Calculated properties

RPBE run on TaB (space group Cmcm) (remark: not checked against measurements) finished: ħ²ω_p² (Drude, E ∥ a) = 18.3 eV², square of the intraband plasma energy along the b axis = 27.5 eV², square of the intraband plasma energy along the c axis = 27.9 eV²
ωB97M(2)//PBE0-D3(BJ) run on gas-phase reaction Al(EtCp)(CH3)2 → Al(EtCp)(CH3) + CH3 (remark: not checked against measurements) finished: ΔH_298K of reaction = 328.7 kJ mol⁻¹
HSE06 (relaxed in HSE06) run on amorphous indium gallium zinc oxide (In:Ga:Zn = 2:1:1 in atomic ratio) with interstitial oxygen, site of a peroxide dumbbell at defect charge 0, one O lying 2.05 Å from Ga and 2.49 and 2.60 Å from two In, its partner 2.15 and 2.21 Å from two In (remark: a learned potential made the glass; not checked against measurements, and a related check on crystals missed; the RPA puts such levels lower in energy; one site in one model; includes a lasting rearrangement of the glass) finished: transition level (-2/0) below Ec = 0.80 eV
HSE06 ΔSCF on r2SCAN+rVV10 geometries run on (0001) face of beta-Si3N4 bearing 6.0 NH2 and 6.0 NH species per square nanometre, Cl atom (in ClH7HfN3Si; bonded to Si; accepting an H bond from N) of the adsorbed product of the step Hf-N-H* + SiH2Cl2 → Hf-N-SiH2Cl* + HCl (earlier: HfCl4 binds at N-H and loses Cl as HCl, then NH3 replaces the grafted group's Cl with NH2, releasing HCl (three times)), areal coverage of 0.67 per square nanometer (remark: not checked against measurements; the product may have lower forms) finished: EB(Cl 2p3/2) − EB(Cl 2p3/2, Cl bonded to Si in SiH2Cl2 gas) = -5.52 eV
PBEsol run on SrTiO3 (perovskite, 4 f.u. cell, 3 Ba in place of Sr), lowest arrangement found, (001) film clamped to the lattice of SrVO3, space group P4mm, pseudocubic axes a ≤ b (remark: not checked against measurements; functionals give different forms of the perovskite cell; for one orientation of the dopants) finished: cell length a = 3.811 Å, cell length b = 3.811 Å, cell length c = 4.266 Å, V_cell/Z = 61.94 Å^3, average M–X–M angle between connected octahedra = 169.4 degrees
CCSD(T)//PBE0-D3(BJ) run on gas-phase reaction VOCl3 + NH3 → VOCl2(NH2) + HCl (remark: not checked against measurements) finished: ΔH_298K for the reaction = 18.3 kJ mol⁻¹
HSE06 on r2SCAN+rVV10 geometries run on a vacancy of N at the 180° domain wall on (10-10) in wurtzite AlN, the zigzag inversion boundary IDB*, at +2% biaxial strain across the polar axis, charge +1, one defect per 93 Å² of wall (remark: not checked against measurements; uncorrected for its images' field, which can attract the wall) finished: binding energy between defect and domain wall, Eb > 0 for attraction = 0.177 eV, unsigned energy difference of the defect between the two domains = 0.000 eV
PBEsol on r2SCAN+rVV10 geometries run on Sc-doped anatase TiO2 with 2 Sc substituting for Ti and 1 oxygen vacancy per 8 formula units, space group P1, fully optimized lattice, most stable atomic arrangement found, axes referred to ideal anatase with a ≤ b (remark: this method missed its lab check; the anatase cell is probably only metastable; the anatase cell is partly reconstructed) finished: ion-clamped dielectric constant in the a direction = 5.76, ion-clamped dielectric constant along b = 5.53, high-frequency dielectric constant along c = 5.67
HSE06 run on missing O atom with N added, near the boundary of amorphous SiO2 on amorphous InGaZnO4 (model 2), 6.6 Å from interface 1 on the amorphous InGaZnO4 side (remark: one site in one model; a nearby site is lower; a lower state of another sort isn't counted; a lower structure may be missing; includes a wider rearrangement of the stack; not checked against measurements) finished: energy required to remove the N atom to a free neutral atom at fixed defect charge +2 = 3.92 eV
rev-vdW-DF2 run on conversion of adsorbed cyclo[CCCHCHCH] to adsorbed CCHCHCHC on RhAl(110) terminated by both Al and Rh (remark: not checked against measurements) finished: ΔEr (each adsorbed species calculated separately) = 0.25 eV
transition-state theory with Eckart tunneling on ωB97M-V//ωB97X-D3(BJ) run on the gas-phase reaction Ru(C2H5)Cp(CO)2 + Si(OH)(OSiH3)3 → RuCp(OH)(CO)2 + Si(OSiH3)3(CH2CH3), second reactant: a molecular model of a lone silanol; surface modeled: silica (remark: not checked against measurements) finished: log10 of the high-pressure-limit rate constant (cm³ molecule⁻¹ s⁻¹) at 100 °C = -49.3, log10 of the high-pressure-limit rate constant (cm³ molecule⁻¹ s⁻¹) at 200 °C = -42.7, log10 of the high-pressure-limit rate constant (cm³ molecule⁻¹ s⁻¹) at 300 °C = -38.4, log10 of the high-pressure-limit rate constant (cm³ molecule⁻¹ s⁻¹) at 400 °C = -35.3
LAK on r2SCAN geometries run on amorphous In-Ga-Zn-O (In:Ga:Zn = 10:1:1), In atom (bonded to 6 O at 2.08 to 2.30 Å), quenched, defect-free, sample ID 4 (remark: such values missed their lab check, which had only other elements; a learned potential made the glass; the sign means little, as η is near 1) finished: QCC C_Q for In-115 = 133 MHz
HSE06-D3(BJ)//r2SCAN+rVV10 run on amorphous SiO2 with 4.1 OH per nm², (1-ethyl-1,4-cyclohexadiene)(ethylbenzene)ruthenium adsorbed on a full inhibitor layer of bis(dimethylamino)dimethylsilane (bound by SiMe2(NMe2)2 + H* → SiC4H12N* + C2H7N; 2.1 per nm²), less one molecule per cell,, 1.45 nm² cell (remark: not checked against measurements; one patch of a glass that a learned potential made; the reference layer relaxed to a lower form; the slab has a lower form) finished: adsorption energy for molecular (undissociated) adsorption, negative if favourable = -1.13 eV
r2SCAN-D4/SMD//B3LYP-D4 run on reaction of HF with Si(OSiH3)2Cl–OSiH3 (model compound for SiO2) that cleaves the Si–O linkage in aqueous solution, plus 3 explicit H2O, etchant conc. 1 M, proceeding associatively (remark: this method missed its lab check) finished: Δ‡G at 25 °C (greatest increase from the reactants or any preceding local minimum) = 53.7 kJ mol⁻¹, log10 of the reaction rate per bond in 1/s from the Eyring equation at 25 °C with 1 M etchant = 3.4
HSE06 on r2SCAN geometries run on amorphous Ga-Zn mixed oxide with a molar Ga-to-Zn ratio of 5:1, O atom (bonded to 2 Ga and 1 Zn; 3.22 Å from the defect) at an O vacancy (charge 0; the missing O was bonded to 2 Ga and 2 Zn; nearest metals Ga at 1.5 Å, Ga at 1.7 Å, Zn at 2.5 Å, Zn at 2.6 Å and Ga at 3.3 Å) (remark: such values missed their lab check; a learned potential made the glass) finished: nuclear quadrupole coupling constant C_Q of ¹⁷O = 5.42 MHz
r2SCAN+rVV10 run on zinc blende Al0.83Sc0.17N with Y on 12.5% of the cation sites, stress-free, one quasi-random Al34Sc8Y6N48 cell (remark: not checked against measurements) finished: energy relative to the wurtzite phase = 102.9 meV per formula unit